DFT results

Compound & Symmetry & System & Method & Remark & Highest optical phonon frequency at Γ [cm-1] \\
\hline
ZnN6 & P21/c & +0.75% uniaxial strain along [010] & PET-OMAD-S+D3(BJ) (machine-learned potential) & without LO-TO splitting & 2279 \\
GaB$_{2}$As$_{3}$ & Imm2 & - & GGA-PBEsol & without LO-TO splitting & 643 \\
InAl$_{5}$P$_{6}$ & C222 & - & r2SCAN meta-GGA & without LO-TO splitting & 449 \\
Sn$_{2}$TiSe$_{4}$Te$_{2}$ & C2/m & under 6 GPa & DFT-LDA & without LO-TO splitting & 280 \\
SnCO2Cl & C2/m & - & r2SCAN meta-GGA & without LO-TO splitting & 1674 \\
BeCdO$_{2}$ & P$\bar{4}$m2 & - & GGA-PBEsol & without LO-TO splitting & 696 \\
MgPd$_{5}$ & Cmmm & - & GGA-PBEsol & without LO-TO splitting & 272 \\
OsPt$_{2}$ & P$\bar{3}$m1 & - & GGA-PBEsol & without LO-TO splitting & 178 \\
YSc$_{2}$InN$_{4}$ & Pmmm & - & GGA-PBEsol & without LO-TO splitting & 606 \\
BaMoAsO$_{6}$ & P312 & - & r2SCAN meta-GGA & without LO-TO splitting & 737 \\
BaCuO2 & P4/mmm & - & r2SCAN meta-GGA & without LO-TO splitting & 434 \\
ZnBiI & Cmcm & uniaxial strain ε = +0.8% along [001] & rVV10 & without LO-TO splitting & 175 \\
Ti$_{2}$PtPdGa$_{2}$ & P$\bar{6}$m2 & under 12 GPa & N12 & without LO-TO splitting & 302 \\
SrMgBr$_{2}$ & R$\bar{3}$m & - & MACE-MPA-0 (machine-learned potential) & without LO-TO splitting & 162 \\
YIr2Al3 & P6/mmm & - & MACE-MPA-0 (machine-learned potential) & without LO-TO splitting & 365 \\
Ga$_{2}$AlPAs$_{2}$ & P3m1 & - & SevenNet-l3i5 (machine-learned potential) & without LO-TO splitting & 380 \\
In$_{2}$AlNAs$_{2}$ & I$\bar{4}$m2 & - & r2SCAN meta-GGA & without LO-TO splitting & 432 \\
ScAg$_{4}$Al & F$\bar{4}$3m & - & SevenNet-0 (machine-learned potential) & without LO-TO splitting & 307 \\
ErAl$_{2}$ (erbium dialuminide) & P6/mmm & - & r2SCAN meta-GGA & without LO-TO splitting & 366 \\
W$_{2}$PtPd$_{3}$ & Pmm2 & - & PET-MAD-S 1.6 (machine-learned potential) & without LO-TO splitting & 222 \\
Mn2Fe & C2/c & - & MEAM (force field) & without LO-TO splitting & 236 \\
ThTlInF$_{6}$ & P$\bar{6}$ & - & r2SCAN meta-GGA & without LO-TO splitting & 441 \\
CaIrNiSi$_{2}$ & I$\bar{4}$m2 & - & r2SCAN meta-GGA & without LO-TO splitting & 394 \\
Cu$_{2}$Te (cuprous telluride) & C2/m & - & r2SCAN+D3(BJ) & without LO-TO splitting & 229 \\